Simulation summary

r²SCAN gives Na2NbAsO6 [Imma] a net magnetization of 0.0 μB per atom.

GGA-PBE predicts that TaSi2N4 [P6_3/mmc] has a net magnetization of 0.0 μB per atom.